{"compound": "rhombohedral RbCd₂BO₃Cl₂", "space_group": "R32", "method": "HISS", "bulk modulus B0 [GPa]": 25}